Simulation summary

## Al<sub>3</sub>Os<sub>2</sub> (I4/mmm, No. 139)
RPBE on rescaled r²SCAN geometries results
remark: not checked against measurements
area-normalised bulk conductance in the ballistic limit ([010] direction, 300 K): 0.537 ×10¹⁵ S/m²

## triniobium aluminide (Nb<sub>3</sub>Al) (Pm-3n, No. 223)
r2SCAN results
remark: not checked against measurements
area-normalised bulk conductance in the ballistic limit ([010] direction, 300 K): 0.964 ×10¹⁵ S/m²

## IrAl<sub>3</sub> (P6<sub>3</sub>/mmc, No. 194)
RPBE on rescaled r²SCAN geometries results
remark: not checked against measurements
area-normalised bulk conductance in the ballistic limit ([11-20] direction, 300 K): 0.259 ×10¹⁵ S/m²

## Mo3Al (Pm-3n)
PBEsol + non-self-consistent spin-orbit coupling on rescaled r²SCAN geometries results
remark: not checked against measurements
area-normalised bulk conductance in the ballistic limit ([110] direction, 300 K): 0.482 ×10¹⁵ S/m²

## AlOs (Pm-3m, No. 221)
RPBE on rescaled r²SCAN geometries results
remark: not checked against measurements
area-normalised bulk conductance in the ballistic limit ([110] direction, 300 K): 1.33 ×10¹⁵ S/m²

## Al<sub>3</sub>Ru<sub>2</sub> (I4/mmm, No. 139)
PBEsol on rescaled r²SCAN geometries results
remark: not checked against measurements
area-normalised bulk conductance in the ballistic limit ([1-10] direction, 300 K): 0.518 ×10¹⁵ S/m²

## tantalum(III) nitride (TaN) (Fm-3m, No. 225)
RPBE on rescaled r²SCAN geometries results
remark: not checked against measurements
area-normalised bulk conductance in the ballistic limit ([10-1] direction, 300 K): 1.62 ×10¹⁵ S/m²

## Al<sub>3</sub>Pd<sub>2</sub> (P-3m1, No. 164)
RPBE on rescaled r²SCAN geometries results
remark: not checked against measurements
area-normalised bulk conductance in the ballistic limit ([11-20] direction, 300 K): 0.546 ×10¹⁵ S/m²

## rhenium (Re) (P6<sub>3</sub>/mmc, No. 194)
PBEsol on rescaled r²SCAN geometries results
remark: not checked against measurements
area-normalised bulk conductance in the ballistic limit ([11-20] direction, 300 K): 1.16 ×10¹⁵ S/m²